With DFT (LDA), we obtain for Ca5Au4Mg (P4/mmm) (remark: doubtful: it includes the strain energy of another functional's geometry) an E$_{f}$ of -0.6 eV/atom. Calculations on Cs$_{2}$NbI$_{6}$ (Fm$\bar{3}$m, no. 225) (biaxially strained by +1.2% in the (110) plane) with DFT-PBEsol yield an average volume per atom of 41 Å^3/atom.